Ti2In5 (P4/mbm, No. 127), Nb substitutional on In (site 2 of 2), 10% Nb by r²SCAN -> lattice constant c 2.963 Å, mean distance from the doped site to its 10 nearest neighbours 2.953 Å, change in volume per atom -0.980 %